Computed values

Formula; Symmetry; Case; Theory; Remark; Result; observed
Nb3Si2; P4/mbm; -; r²SCAN+rVV10; -; DOS near EF (about ±0.4 eV) 0.545 states/eV per atom; -
BaPd₂Ga; #166; -; r²SCAN+SOC; -; cell volume per atom 23.6 Å³ per atom; -
K₂HfH₆; #189; Rb-for-K substitution, Rb doping level: 25%; HSE06; -; "calculated widest band gap in the vicinity of the Fermi level 4.799 eV; calculated HOMO-LUMO gap 4.799 eV"; -
Zr₄Al; #87; -; MACE-MPA-0 (machine-learned potential); -; enthalpy of formation -0.19 eV atom⁻¹; -
Mg₃Y₂Cu; #166; Co-for-Cu substitution, 1 of 4 replaced; PBEsol; doubtful; substitution energy E_sub 0.72 eV; -
Nb₂Pt₉Al; #123; neutral Pt-site vacancy (site 1 of 4), pure-element reservoirs, 24-atom supercell; PBEsol; -; defect formation enthalpy ΔHf 1.57 eV; -
La₂W₃O₁₂; #15; Ru-for-W substitution (4-fold site), 1 of 6 replaced; AM05; doubtful: it includes the strain energy of another functional's geometry; substitution energy E_sub 6.07 eV; -
TaFe₄Al₃; #123; -; PBEsol+DMFT; -; calculated band-gap energy 0.00 eV; -
TaP; I41md; -; HSE06; -; calculated HOMO-LUMO gap 0.000 eV; -
Ba₃SrPt₃; #148; (0001) slab, 12.0 Å slab; PBEsol; -; surface energy 0.40 J m⁻²; -
Sc₂Al₃Ge₂; -; (100)-cut slab, thickness t ≈ 10 Å (ordered-cell indices); r²SCAN; -; DOS near EF (about ±0.2 eV) 0.532 states/eV per atom; -
CaFePN; #129; -; r²SCAN; -; DOS near EF (about ±0.4 eV) 0.346 states/eV per atom; -
Rb₂MnHgCl₆; #225; (100) slab, 10.8 Å slab; PBEsol; not the ground state; surface energy 0.21 J m⁻²; -
Ca₂CuO₃; #71; Te-for-Ca substitution, 1 of 10 replaced; SevenNet-l3i5 (machine-learned potential); -; substitution energy E_sub 4.90 eV; -
BaIr₂In₅; #71; (100) slab, 8.7 Å slab; HSE06; doubtful: it includes the strain energy of another functional's geometry; surface energy 0.93 J m⁻²; -
Mg₂SiO₄; #164; Sn-for-Si substitution, 1 of 6 replaced; PBEsol+U; -; "calculated widest band gap in the vicinity of the Fermi level 3.713 eV; calculated HOMO-LUMO gap 3.713 eV"; undoped Mg2SiO4 (forsterite, Pnma): band gap = 8.8 eV
rock-salt GaTe; #225; Au-for-Ga substitution, 1 of 16 replaced; r²SCAN; doubtful; substitution energy E_sub 0.23 eV; -
Hf2GeAs3; P-4m2; neutral As vacancy (8-fold site), 24-atom cell, from the pure elements; LDA; doubtful: it includes the strain energy of another functional's geometry; defect formation enthalpy ΔHf 1.69 eV; -
Y7Ni2Se2; Imm2; -; HSE06; -; cell volume per atom 24.8 Å³ per atom; -
Y2RuCo; Fm-3m; (110) surface, 9.4 Å film; PBEsol; -; surface energy 1.64 J m⁻²; -
Ti; #191; substitutional Zr (14-fold site), 1 of 36 replaced; r²SCAN+D3(BJ); -; substitution energy E_sub 0.32 eV; -
Sn3S4Se2; R3; sheet, 3 layers; rVV10; -; hole effective mass (harmonic mean over directions) 0.575 m₀; -
K2AgCuF6; I4/mmm; neutral Cu interstitial, 30-atom cell, from the pure elements; r²SCAN; -; defect formation enthalpy ΔHf 0.87 eV; -
Ta₂NbW₅; #25; neutral antisite W on the Nb sublattice, supercell of 32 atoms; SOGGA; -; DOS near EF (about ±0.4 eV) 0.764 states/eV per atom; -
BeCdHg₃S₅; #1; -; PBEsol; -; enthalpy of formation -0.43 eV atom⁻¹; -
Ti₂Nb₂CN₃; #12; -; PBEsol; -; θD from the mean sound velocity 781.2 K; -
Pt6Ge3Si; Amm2; (010) surface, 5.2 Å film; BEEF-vdW; -; DOS near EF (about ±0.2 eV) 0.440 states/eV per atom; -
Cu₅Ge; #65; (100) slab, 7.3 Å slab; PBEsol; -; calculated band-gap energy 0.00 eV; -
In₅GaN₄As₂; #1; Ge-for-As substitution (next to 1 Ga and 3 In), 1 of 4 replaced; PBEsol; -; substitution energy E_sub 0.76 eV; -
Co₂Al₅; #194; Sn-for-Al substitution (next to 10 Al and 3 Co), 1 of 20 replaced; r²SCAN; -; DOS near EF (about ±0.4 eV) 0.264 states/eV per atom; -
PtZn3; Pm-3m; neutral Pt vacancy, 32-atom cell; r²SCAN; -; "mean outward NN displacement Δr around the defect -0.018 Å; largest atomic shift in the host crystal 0.018 Å"; -
Mg₉LaY₂; #12; neutral antisite Mg on the Y sublattice, supercell of 36 atoms; optB88-vdW; -; DOS near EF (about ±0.4 eV) 0.751 states/eV per atom; -